Within r2SCAN+rVV10, the antipolar Pbca phase of HfO2 (clamped to the polar phase's (001) plane at -2% biaxial strain, in its own lowest orientation) (remark: not checked against measurements) is found to have a shortest axis of the pseudocubic unit cell of 4.918 Å, a second-longest pseudocubic lattice parameter of 5.126 Å and a length of the longest pseudocubic cell edge of 5.224 Å.
A Ga atom (bonded to 4 O; 3.32 Å from the defect) at interstitial H (charge +1; as a hydroxyl; nearest metals Ga at 2.4 Å, In at 2.6 Å, Zn at 2.8 Å, Ga at 3.2 Å and Zn at 3.3 Å) in InGaZnO4 in a low-density amorphous state at 4.75 g/cm³ was studied in DFT (r2SCAN) (remark: such values missed their lab check; a learned potential made the glass), where its ⁷¹Ga NMR quadrupolar coupling parameter C_Q equals 29.7 MHz and its EFG asymmetry parameter η equals 0.50.
Within harmonic transition-state theory on RPBE//rev-vdW-DF2, the reaction Ru(Me-amd)(CO)* → Ru(CO)* + Me-amd* on Ru(0001) (Me-amd: N,N'-dimethylacetamidinate) is found to have a lg(k_fwd/s⁻¹) at 200 °C of 8.6, a lg(k_fwd/s⁻¹) at 300 °C of 9.4, a lg(k_fwd/s⁻¹) at 400 °C of 9.9 and a log10 of the backward rate constant in site⁻¹ s⁻¹ at 300 °C and unit coverages of 10.9.
the gas-phase EI fragmentation pathway PO2H + e⁻ → PO2 + H⁺ + 2e⁻ was studied in ωB97M-V//ωB97X-D3(BJ) (remark: not checked against measurements), where its thermochemical threshold E_th(0 K) equals 16.87 eV.
Within r2SCAN+rVV10, one triplet O2 molecule in hydrogenated amorphous silicon carbonitride (SiCN:H) with 21% H (modelled as Si46N32C26H28) (at one cell's bottleneck, in a ring of 11 Si, 7 C and 4 N atoms, centred 1.83 Å from the nearest atom of the undisturbed glass, closest contact O to H 1.95 Å) (remark: not checked against measurements; the glass is a bond-switching model; the search can miss sites where the gas takes an electron or reacts; for the intact gas, which may also react with the glass) is found to have an E_a for permeation (highest transition state on the easiest route through the glass vs. the free gas) of 0.35 eV, a percolation barrier for diffusion through the glass, measured from the deepest site of 0.64 eV and a zero-point energy correction to the permeation barrier of 0.04 eV.
AlCl* → Al* + Cl* on Ir(111) was studied in r2SCAN+rVV10//rev-vdW-DF2 (remark: the same calculation in rev-vdW-DF2 missed its lab check), where its activation energy from the adsorbed reactant equals 1.35 eV and its E_TS relative to the gas-phase reactant equals -2.84 eV.
The reaction H* + H* → H2(g) (recombinative desorption) at the two atoms of one dimer (Ge-H and Ge-H) on H-covered pseudomorphic Ge0.875Sn0.125(001)-2×1 with the in-plane lattice of Ge, film strain −1.9% (2.56 nm² cell) was studied in HSE06-D3(BJ)//r2SCAN+rVV10 (remark: r2SCAN+rVV10 missed its lab check on barriers; one random arrangement of the alloy), where its forward activation energy equals 2.11 eV and its backward barrier from the adsorbed products equals 0.91 eV.
Within DFT (PBEsol), perovskite BaTiO3 with 4 Ca for Ba in 8 formula units (one quasi-random cell, stress-free, space group Pmm2, pseudocubic axes a ≤ b ≤ c, single domain at 0 K and fixed strain) (remark: the same calculation in r2SCAN+rVV10 missed its lab check; the perovskite cell's tilts and polarity may come from its cation order; the cell is polar, so this may be a frozen ferroelectric's response) is found to have a mean static dielectric constant ε_0 of 96.4, a total (electronic + ionic) dielectric constant along a of 102, a static relative permittivity along the b axis of 162 and a static dielectric constant along c of 25.2.
Within DFT (r2SCAN), a free-standing 1.82 nm thick (110) film of NiAl (Pm-3m) (9 atomic layers, with 8.6 H atoms/nm² adsorbed in an ordered layer on the top face) (remark: this method missed its lab check on elements' work functions) is found to have a work function Φ averaged over both faces of 4.60 eV.
A C atom (bonded to 2 H and 2 C; one of 2 alike) of gaseous (benzene)(1,3-cyclohexadiene)ruthenium (Ru(C6H6)(chd)) (isolated molecule) was studied in RPBE ΔSCF on r2SCAN+rVV10 geometries (remark: its lab check passed, but lacked some of these elements), where its C 1s binding energy (referenced to the vacuum level, calibrated to one measured line) equals 289.72 eV and its C 1s core-level shift with respect to C bound to 4 H atoms in gaseous CH4 equals -1.12 eV.
Within transition-state theory on r2SCAN+rVV10, the reaction MoO2Cl2 → MoOCl2* + O* at a full inhibitor layer of (dimethylamino)trimethylsilane (bound by SiMe3(NMe2) → SiC5H14N* + ½ H2; 2.0 per nm²), less one molecule per cell, on clean (0001) facet of Co (1.47 nm² cell, gas at 10 Pa) (remark: not checked against measurements; with estimated vibrations) is found to have a log10 of the attempt frequency for reaction from the adsorbed state in s⁻¹ at 400 °C of 13.2 and a log10 of the surface reaction rate constant relative to the adsorbed state, k in s⁻¹, T = 400 °C of 9.1.
A C atom (in C3H7Cl2Si; bonded to 2 H and 2 C) of reacted Si(nPr)Cl3 (split into C3H7Cl2Si (on O) and Cl (on Mo)) on Mo(110) with one threefold-site O atom per two top-layer Mo atoms (2×1 periodicity) (coverage 0.89 per nm²) was studied in RPBE ΔSCF on r2SCAN+rVV10 geometries (remark: not checked against measurements; other products may be lower), where its core-level C 1s binding-energy shift (relative to C bonded to 2 H and 2 C in gaseous Si(nPr)Cl3, after adding the adsorbate-free surface's work function) equals -1.36 eV.
Within r2SCAN+rVV10, the band of the Si-O stretch of OH bonded to Si (mixed with the motion of the slab's own bonds; the higher in wavenumber of 2 such; 2 modes per cell) at the reacting site after the step O-H* + SiMe2(NMe2)2 → O-SiMe(NMe2)2* + CH4 on amorphous SiO2 slab bearing 4.1 OH per square nanometer of surface (1.5 nm² cell) (remark: one small patch, and a learned potential made the glass; the product may have lower forms) is found to have an average length of the bonds undergoing the stretching vibration of 1.603 Å, a bond-projected interatomic force constant in Cartesian coordinates of 29.7 eV/Å² and a relative contribution of the named vibration to the band of 59 %.
Within ωB97X-D3(BJ), gaseous GaMe2(OEt)⁻ (doublet, anion of: ethoxodimethylgallium) (remark: the ion is at best metastable) is found to have a distance from the Ga centre to the nearest ligand C atom of 2.022 Å, a maximum Ga–C distance (central atom to ligand) of 2.034 Å, a distance between Ga and O of 1.897 Å, an angle between two Ga–C bonds of 114 deg, a θ_min(C–Ga–O) of 104 deg and a largest C–Ga–O bond angle of 107 deg.
Within DD-PBE0 on HSE06 geometries, the (Zn_Si + Zn_Si) complex in elemental silicon (Si) (charge -1, spin 1/2, about C2h symmetry, nucleus: Si with 4 Si at 2.34 to 2.36 Å, 2.34 Å from the atom with the most spin, mean of 4 alike) (remark: probably depends on the cell's size) is found to have a spin-up minus spin-down electron count in the atom's Voronoi cell of 0.015 electrons.
Within ωB97M-V//ωB97X-D3(BJ), the gas-phase dissociation CF3CH2CHF2⁻ (rearranged) → CHF2CH2 + CF3⁻ (parent molecule: 1,1,1,3,3-pentafluoropropane) (remark: not checked against measurements; the ion is at best metastable) is found to have a 0 K dissociation energy of 2.05 eV.